First-principles data

Si in place of one Al atom 4.0 Å below the Al-terminated Al3Ti(110) surface; RPBE on rescaled rev-vdW-DF2 geometries (remark: the same calculation in rev-vdW-DF2 missed its lab check on pure metals); substitution energy (Si taken from solid Si, Al returned to solid Al) -0.27 eV
Si in place of one Rh atom 0.8 Å below the Si-terminated MnP-type RhSi(011) surface, lattice parameters b < a < c; rev-vdW-DF2 (remark: this method missed its lab check on pure metals; metastable, as a structure with a displaced host atom lies lower); substitution energy (Si taken from solid Si, Rh returned to solid Rh) 1.84 eV
Si-terminated NiSi₂(111) with one Ni atom 3.8 Å below the surface replaced by Al; RPBE on rescaled rev-vdW-DF2 geometries (remark: the same calculation in rev-vdW-DF2 missed its lab check on pure metals; metastable, as a structure with a displaced host atom lies lower); substitution energy (Al taken from solid Al, Ni returned to ferromagnetic solid Ni) 2.76 eV
P in place of one Si atom 0.5 Å below the Si-terminated tetragonal MoSi2(112) surface; rev-vdW-DF2 (remark: this method missed its lab check on pure metals); substitution energy (P taken from gaseous PH3 minus 3/2 H2, Si returned to solid Si) -0.75 eV; segregation energy (from the like site 4.4 Å deep, negative if this site is favored) -0.43 eV
Mo in place of one Al atom 2.8 Å below the Al-terminated RuAl(100) surface; rev-vdW-DF2 (remark: this method missed its lab check on pure metals); substitution energy (Mo taken from solid Mo, Al returned to solid Al) 0.86 eV; segregation energy (from the like site 5.8 Å deep, negative if this site is favored) 0.25 eV
single Al_Mo defect on a site 4.0 Å under the stepped (321) surface of Mo; rev-vdW-DF2 (remark: this method missed its lab check on pure metals); substitution energy (Al taken from solid Al, Mo returned to solid Mo) -0.48 eV
Si-terminated IrSi(011) with one Ir atom 0.8 Å below the surface replaced by C, axis convention b < a < c, C relaxes away from the substitutional site; BEEF-vdW on rescaled rev-vdW-DF2 geometries (remark: the same calculation in rev-vdW-DF2 missed its lab check on pure metals); substitution energy (C taken from gaseous CH4 minus 2 H2, Ir returned to solid Ir) 4.12 eV
F in place of one Co atom in the top plane of the ferromagnetic Co(0001) surface, optimized geometry has F off its nominal site; rev-vdW-DF2 (remark: this method missed its lab check on pure metals); substitution energy (F taken from gaseous HF minus ½ H2, Co returned to ferromagnetic solid Co) 0.44 eV; segregation energy (from the like site 4.0 Å deep, negative if this site is favored) -2.81 eV
one Si atom filling a single Al vacancy in the top atomic layer of the Al-terminated (110) facet of Al₃Ta; RPBE on rescaled rev-vdW-DF2 geometries (remark: the same calculation in rev-vdW-DF2 missed its lab check on pure metals); substitution energy (Si taken from solid Si, Al returned to solid Al) 0.03 eV; segregation energy (from the like site 5.3 Å deep, negative if this site is favored) -0.25 eV
one Ge atom filling a single Ni vacancy 0.3 Å beneath the Ni/Si-terminated (111) facet of NiSi, lattice parameters b < a < c; BEEF-vdW on rescaled rev-vdW-DF2 geometries (remark: the same calculation in rev-vdW-DF2 missed its lab check on pure metals); substitution energy (Ge taken from solid Ge, Ni returned to ferromagnetic solid Ni) 1.06 eV; segregation energy (from the like site 4.0 Å deep, negative if this site is favored) -1.86 eV
Si-terminated Mo₃Si(110) with one Mo atom 1.5 Å below the surface replaced by Ga, optimized geometry has Ga off its nominal site; rev-vdW-DF2 (remark: this method missed its lab check on pure metals); substitution energy (Ga taken from gaseous GaH3 minus 3/2 H2, Mo returned to solid Mo) -0.87 eV; segregation energy (from the like site 4.1 Å deep, negative if this site is favored) -0.86 eV
single Cl-for-Si substitution 3.1 Å beneath the terminating Ni layer of δ-Ni₂Si(100), lattice parameters b < a < c; RPBE on rescaled rev-vdW-DF2 geometries (remark: the same calculation in rev-vdW-DF2 missed its lab check on pure metals; the clean slab may be magnetic); substitution energy (Cl taken from gaseous HCl minus ½ H2, Si returned to solid Si) 4.71 eV
S substituting for one Ir atom at a depth of 0.3 Å in Al/Ir-terminated IrAl(110), optimized geometry has S off its nominal site; r2SCAN+rVV10 on rescaled rev-vdW-DF2 geometries (remark: the same calculation in rev-vdW-DF2 missed its lab check on pure metals; metastable, as the impurity lies lower away from the site); substitution energy (S taken from gaseous H2S minus H2, Ir returned to solid Ir) 0.08 eV; segregation energy (from the like site 4.4 Å deep, negative if this site is favored) -4.17 eV
P in place of one Si atom 5.1 Å below the Si-terminated C49-TiSi2(021) surface, axes a < c < b; RPBE on rescaled rev-vdW-DF2 geometries (remark: the same calculation in rev-vdW-DF2 missed its lab check on pure metals; the real surface would probably be partly covered by its own adatoms); substitution energy (P taken from gaseous PH3 minus 3/2 H2, Si returned to solid Si) 0.09 eV
single F_Rh defect on a site 4.5 Å under the stepped (211) surface of Rh; RPBE on rescaled rev-vdW-DF2 geometries (remark: the same calculation in rev-vdW-DF2 missed its lab check on pure metals); substitution energy (F taken from gaseous HF minus ½ H2, Rh returned to solid Rh) 3.87 eV
substitutional C at a site 2.2 Å below the Nb(110) surface, optimized geometry has C off its nominal site; r2SCAN+rVV10 on rescaled rev-vdW-DF2 geometries (remark: the same calculation in rev-vdW-DF2 missed its lab check on pure metals; metastable, as a structure with a displaced host atom lies over 1 eV lower); substitution energy (C taken from gaseous CH4 minus 2 H2, Nb returned to solid Nb) 3.14 eV; segregation energy (from the like site 4.6 Å deep, negative if this site is favored) 0.01 eV
substitutional Pd at a site 2.1 Å below the Ru(0001) surface; BEEF-vdW on rescaled rev-vdW-DF2 geometries (remark: the same calculation in rev-vdW-DF2 missed its lab check on pure metals); substitution energy (Pd taken from solid Pd, Ru returned to solid Ru) 0.81 eV; segregation energy (from the like site 4.2 Å deep, negative if this site is favored) 0.30 eV
one N atom filling a single Si vacancy in the top atomic layer of the Si-terminated (10-12) facet of TaSi₂, optimized geometry has N off its nominal site; r2SCAN+rVV10 on rescaled rev-vdW-DF2 geometries (remark: the same calculation in rev-vdW-DF2 missed its lab check on pure metals); substitution energy (N taken from gaseous NH3 minus 3/2 H2, Si returned to solid Si) 1.39 eV; segregation energy (from the like site 4.2 Å deep, negative if this site is favored) -1.79 eV
Hf in place of one Ir atom 1.8 Å below the Ir(100) surface; rev-vdW-DF2 (remark: this method missed its lab check on pure metals; the real surface reconstructs, unlike this one); substitution energy (Hf taken from solid Hf, Ir returned to solid Ir) -2.68 eV; segregation energy (from the like site 3.8 Å deep, negative if this site is favored) -0.44 eV
Si-terminated NbSi₂(10-12) with one Nb atom 4.1 Å below the surface replaced by W; BEEF-vdW on rescaled rev-vdW-DF2 geometries (remark: the same calculation in rev-vdW-DF2 missed its lab check on pure metals); substitution energy (W taken from solid W, Nb returned to solid Nb) 0.71 eV
one Pt atom filling a single Co vacancy 4.3 Å beneath the Co/Si-terminated (100) facet of CoSi; RPBE on rescaled rev-vdW-DF2 geometries (remark: the same calculation in rev-vdW-DF2 missed its lab check on pure metals; the clean slab may be magnetic); substitution energy (Pt taken from solid Pt, Co returned to ferromagnetic solid Co) 0.53 eV
S_Ru defect 0.2 Å beneath the CsCl-type RuSi(110) surface with mixed Ru/Si termination, optimized geometry has S off its nominal site; r2SCAN+rVV10 on rescaled rev-vdW-DF2 geometries (remark: the same calculation in rev-vdW-DF2 missed its lab check on pure metals); substitution energy (S taken from gaseous H2S minus H2, Ru returned to solid Ru) 0.47 eV; segregation energy (from the like site 4.2 Å deep, negative if this site is favored) -4.33 eV
one Ga atom filling a single Si vacancy in the top atomic layer of the Si-terminated (111) facet of CoSi₂; r2SCAN+rVV10 on rescaled rev-vdW-DF2 geometries (remark: the same calculation in rev-vdW-DF2 missed its lab check on pure metals; the thin clean slab is slightly more stable with its upper planes slid); substitution energy (Ga taken from gaseous GaH3 minus 3/2 H2, Si returned to solid Si) -1.17 eV; segregation energy (from the like site 6.1 Å deep, negative if this site is favored) -0.34 eV
substitutional Br at a site 4.6 Å below the W(100) surface; rev-vdW-DF2 (remark: this method missed its lab check on pure metals; run without spin, though it may be magnetic); substitution energy (Br taken from gaseous HBr minus ½ H2, W returned to solid W) 5.18 eV
Mg substituting for one Rh atom at a depth of 0.2 Å in Al/Rh-terminated RhAl(110), optimized geometry has Mg off its nominal site; RPBE on rescaled rev-vdW-DF2 geometries (remark: the same calculation in rev-vdW-DF2 missed its lab check on pure metals); substitution energy (Mg taken from solid Mg, Rh returned to solid Rh) 1.02 eV; segregation energy (from the like site 4.3 Å deep, negative if this site is favored) -1.65 eV
Cl in place of one Si atom in the top plane of the Si/Ti-terminated Ti5Si3(0001) surface; BEEF-vdW on rescaled rev-vdW-DF2 geometries (remark: the same calculation in rev-vdW-DF2 missed its lab check on pure metals; metastable, as the impurity lies lower away from the site); substitution energy (Cl taken from gaseous HCl minus ½ H2, Si returned to solid Si) -0.47 eV; segregation energy (from the like site 5.1 Å deep, negative if this site is favored) -2.91 eV
one germanium atom incorporated on the tungsten sublattice of tetragonal WSi₂ at 3.1 Å below the silicon-terminated (112) face; rev-vdW-DF2 (remark: this method missed its lab check on pure metals; metastable, as a structure with a displaced host atom lies lower); substitution energy (Ge taken from solid Ge, W returned to solid W) 3.23 eV; segregation energy (from the like site 5.1 Å deep, negative if this site is favored) -0.68 eV
Ta substituting for one Sc atom at a depth of 2.6 Å in Al/Sc-terminated Al₃Sc(111); BEEF-vdW on rescaled rev-vdW-DF2 geometries (remark: the same calculation in rev-vdW-DF2 missed its lab check on pure metals); substitution energy (Ta taken from solid Ta, Sc returned to solid Sc) 0.69 eV; segregation energy (from the like site 4.9 Å deep, negative if this site is favored) -0.17 eV
substitutional Ir at a site 2.1 Å below the Cu(111) surface; RPBE on rescaled rev-vdW-DF2 geometries (remark: the same calculation in rev-vdW-DF2 missed its lab check on pure metals); substitution energy (Ir taken from solid Ir, Cu returned to solid Cu) 0.37 eV; segregation energy (from the like site 4.1 Å deep, negative if this site is favored) 0.18 eV